Computed values

Q: What does PBEsol give for the (10-10) surface of ThRh2 [P63/mmc] (8.1 Å film)?
A: The WF is 3.4 eV.

Task: estimate the PBEsol result for a (10-10)-oriented surface of MoAl5 [P6322, #182] (12.7 Å thick layer).
Answer: WF 4.1 eV

Task: estimate the PBE result for a (100)-oriented surface of ordered PtGe0.5Si0.5 [Pmn21, #31] (7.2 Å thick layer).
Answer: WF 4.8 eV

Q: What does RPBE give for a (010)-cut slab of TiRe (parent-cubic {110} orientation, thickness of about 9 Å, with replacement of the outermost titanium by hafnium)?
A: The WF is 3.8 eV.